First-principles data

We ran transition-state theory on optB88-vdW//r2SCAN+rVV10 (no better than guessing on published processes) on the initial uptake of tricarbonyl(cycloheptatriene)molybdenum after the inhibitor (dimethylamino)trimethylsilane (100 Pa; a full layer wherever it stays) on clean Mo(110) vs. amorphous SiO$_2$ with 4.1 OH/nm² (partial pressure of the precursor: 10 Pa) (remark: r2SCAN+rVV10 missed its lab check on sticking probabilities; first steps on ideal surfaces, not a film's selectivity; one patch of a glass that a learned potential made; the slab has a lower form; this approach missed its lab check on selectivity; uptake on Mo(110) is rough; uptake on SiO2 is rough) and found that its log10 of the uptake rate ratio of Mo(110) to SiO$_2$ at 150 °C is 18.4 and its log10 of the uptake rate ratio of Mo(110) to SiO$_2$ at 250 °C is 14.4.